Calculated properties

bismuth indium telluride (BiIn<sub>3</sub>Te<sub>2</sub>) (I4/mmm) was studied in r2SCAN+rVV10, where its Fermi-level DOS including spin-orbit effects equals 0.34 per eV per atom.

HfTiCu<sub>2</sub>Sn<sub>4</sub> intermetallic (P4mm) was studied in r2SCAN, where its Fermi-level DOS including spin-orbit effects equals 0.56 per eV per atom.